compound, symmetry, theory, electron effective mass m* [m_e]
RbVO(P2O7), P21/c, DFT (r2SCAN), 11.00
YSbO4, C2/c, DFT (r2SCAN), 0.43
Ag2PbGeS4, Ama2, DFT (r2SCAN), 0.56
Rb2TiSeS2, Cmcm, r2SCAN+rVV10, 1.10
HfVO4F, C2/m, DFT (r2SCAN), 1.80
cesium gallium bromide Cs2GaBr5, I4mm, r2SCAN+rVV10, 0.54
NdMnSbO, P4/nmm, DFT (r2SCAN), 2.40
barium nickel scandium sulfide BaNiScS3, P-1, DFT (r2SCAN), 5.50
thallium zinc gallium oxide TlZnGaO4, R3m, DFT (r2SCAN), 0.19
CaLaFeSbO6, P1, r2SCAN+U, 0.55
Hg3MnO2F6, P-3m1, r2SCAN+U+rVV10, 0.94
cesium samarium terbium telluride Cs3SmTb2Te6, C2/m, r2SCAN+rVV10, 0.46
(NH4)2Ni(SO4)2·6H2O, P21/c, r2SCAN+U+rVV10, 45.00
CsHPO3F, P-1, DFT (r2SCAN), 0.50
silver chromium hafnium sulfide AgCrHfS4, P2/m, DFT (r2SCAN), 0.65
calcium arsenide Ca5As8, C2/m, r2SCAN+rVV10, 0.43
Cu2ZrTeS2, C2/m, DFT (r2SCAN), 0.43
CdZnGeSe4, I-4, r2SCAN+rVV10, 0.17
bismuth magnesium sulfide Bi2MgS4, R-3m, r2SCAN+rVV10, 0.30
rubidium potassium cadmium hydride Rb3KCd2H8, P-3m1, DFT (r2SCAN), 0.54
SrAgTeF, P4/nmm, DFT (r2SCAN), 0.28
HgPdTeO6, P-31c, DFT (r2SCAN), 0.46
Li2NpN2, P-3m1, DFT (r2SCAN), 2.40
AgBiZnF6, P-31c, DFT (r2SCAN), 1.10